DFT results

formula	symmetry	system	theory	remark	result
α-cristobalite SiO2(101) with 4.9 single silanols per nm²	-	C atom (in C7H12HfN; bonded to H, 2 C and Hf; one of 5 alike) of the adsorbed product of the step O-Hf(C5H5)(NMe2)2* + H2 → O-HfH(C5H5)(NMe2)* + HNMe2 (earlier: HfCp(NMe2)3 binds at O-H and loses NMe2 as HNMe2), coverage 0.61 per nm²	r²SCAN+rVV10	the product may have lower forms	internuclear distance of the carbon-hydrogen bond 1.08 Å; smallest bonded C–C distance 1.41 Å; maximum bond distance r_max(C–C) 1.42 Å; internuclear distance of the carbon-hafnium bond 2.50 Å; Δz above the uppermost heavy atom of the adsorbate-free surface 3.7 Å
hydroxylated (1̄11) face of monoclinic-phase HfO₂ bearing 2.3 terminal and 2.3 bridging OH groups per square nanometer	-	C atom (bonded to 2 H and 2 C) of intact adsorbed (3-aminopropyl)triethoxysilane, adsorption density 0.76 nm⁻²	r²SCAN+rVV10	partly dissociated, with a bond stretched by over 18%; a bond of the surface opens	internuclear distance of the carbon-hydrogen bond 1.09 Å; d(C–C) 1.53 Å; Δz above the uppermost heavy atom of the adsorbate-free surface 1.6 Å
Ru(0001) fully covered with fcc-site H	-	C atom (in C9H24NO3Si, which has no bond to the surface; bonded to 2 H, N and C) of reacted (3-aminopropyl)triethoxysilane (turned into C9H24NO3Si (with H from the slab, with no bond to the surface)), adsorption density 0.63 nm⁻²	r²SCAN+rVV10	other products may be lower	internuclear distance of the carbon-hydrogen bond 1.09 Å; internuclear distance of the carbon-nitrogen bond 1.49 Å; d(C–C) 1.52 Å; Δz above the uppermost heavy atom of the adsorbate-free surface 4.3 Å
alpha-Al₂O₃	R3̄c, #167	hydrogen interstitial defect adjacent to carbon substituting for aluminum, charge state 0, C3 symmetry	RPBE at r²SCAN's lattice	-	C–H bond length at the defect 1.046 Å